Crystal; Symmetry; Case; Theory; Remark; Result
non-crystalline In–Ga–Zn oxide with [In]:[Ga]:[Zn] = 2:1:3; -; "In atom (with a share of the trapped electrons; neighbours O at 2.16, 2.20, 2.25 and 2.29 Å; nearest metal Ga at 2.70 Å; 5.56 Å from the defect) at an O vacancy holding one H (charge -1; as H on metal; the missing O was bonded to 2 In, 1 Ga and 1 Zn; nearest metals In at 2.0 Å, In at 2.2 Å, Zn at 2.5 Å, Ga at 3.0 Å and Zn at 3.1 Å)"; r2SCAN ΔSCF; "not checked against measurements; a learned potential made the glass; metals trap two of the electrons, and in HSE06 such forms are almost never as stable as charge +1; without the cell's charged background, about 0.2 eV higher per unit of positive charge"; In 3d XPS binding energy shift vs. the mean over In atoms in the defect-free film -0.35 eV
4H-silicon carbide; -; S_C–V_C, first defect on the hexagonal (h) and second on the cubic (k) C site, net magnetic moment 0 μB when the charge is +2 and 1 μB when it is +1; HSE06; such barriers missed their lab check, and real ones can be far lower; "nonradiative electron capture barrier in the Marcus approximation, charge state +2 before capture 0.29 eV; classical activation energy for hole capture at charge +1, from the CC diagram 0.51 eV; hole capture barrier from Marcus theory (initial charge state +1) 0.22 eV"
the reaction Ir(C2H4)2(acac)* → Ir(C2H4)(acac)* + C2H4* on Ir(211) precovered with 2.2 Si per nm²; -; 1.82 nm² cell, acac: acetylacetonate; rev-vdW-DF2; "this method missed its lab check on clean surfaces' barriers; an adsorbed state may be short-lived; only an estimate, as no saddle converged"; reaction barrier measured from the adsorbed reactant 0.60 eV
pristine (110) surface of rutile SnO2; -; ordered monolayer of the phosphonic acid C4H11O3P (R-PO(OH)2 → RPO3H* + H*, R = butyl, H* on a surface anion), 2-molecule cell, 4.66 molecules/nm²; rev-vdW-DF2; "this kind of calculation missed its lab check; sensitive to the slab's thickness; not every molecule is bonded to the surface; protons moved, so the layer isn't quite the equation's product"; adlayer thickness from the outermost atom of the uncoated surface to that of the adsorbates, disregarding hydrogen 6.8 Å
S3 Se1 Zn4; P-43m; Pb_Zn, ordered alloy; r2SCAN; -; "nearest-neighbour distance d_NN of Pb (neighbour: S), charge +2 2.51 Å; displacement of Pb from the lattice site in charge state +2 0.07 Å"
aluminum nitride; -; Hf_Al–Hf_Al, charge -1, spin 1/2, about Cs symmetry, nucleus: Al with 4 N at 1.80 to 1.90 Å, 3.2 Å from the atom with the most spin, mean of 2 alike; DD-PBE0 on HSE06 geometries; -; "²⁷Al quadrupolar coupling constant 4.13 MHz; Voronoi spin population of the atom 0.004 electrons"
monoclinic hafnium oxide; P21/c; Ba_Hf–H_i, charge -3, on the O site with 3 Hf at 2.04 to 2.14 Å, atom: Hf with 7 O at 1.96 to 2.33 Å and 1 H at 2.03 Å, 2.0 Å from the defect; PBEsol ΔSCF on r2SCAN geometries; "such values missed their lab check, which had only other elements; the frozen core may make Hf's shifts 10 to 20% too large"; Hf 4f core-level shift relative to the perfect crystal -1.02 eV
dangling bond of Si3≡Si• type near the Si(001)/HfO2 interface; -; 0.7 Å into the Si from interface 2, the lower (001) face of Si against HfO2, total charge 0, reaction: Si-H + NH3 → Si-NH2 + H2; RPBE + transition-state theory with a kT/h prefactor; "one path at one site in one model; an end point may not be fully relaxed; more than one step, with one saddle converged; not checked against measurements"; "decadic logarithm of the forward rate constant in 1/s, corrected for zero-point energy, at 125 °C 0.4; decadic logarithm of the forward rate constant in 1/s, corrected for zero-point energy, at 400 °C 5.7"